With r2SCAN with HSE06 band edges, we obtain for a F-on-O substitution in cubic Sr2CoTaO6 (Fm-3m) (under the most favorable growth conditions for the defect) an E_form (EF at midgap) of 0.56 eV.

Calculations on Al on Si's site in Zn2SnSiP4 (I-4) (in the growth that favours it most) with r2SCAN with HSE06 band edges yield an E_form (EF at midgap) of -0.03 eV.